Simulation summary

Formula  Symmetry  System  Theory  Lowest zone-centre optic mode frequency (negative when imaginary) [cm^-1]  Isotropic average of the lattice thermal conductivity tensor at 300 K [W/(m·K)]  Lattice thermal conductivity perpendicular to the c axis at 300 K [W/(m·K)]  c-axis phonon thermal conductivity κ$_{ph}$ at T = 300 K [W/(m·K)]  Isotropic average of the lattice thermal conductivity tensor at 300 K in the absence of isotopic disorder [W/(m·K)]
AlBAs$_{2}$  P$\bar{4}$m2  -2% biaxial strain in the (100) plane  r2SCAN  79.76  51.64  61.29  32.35  52.70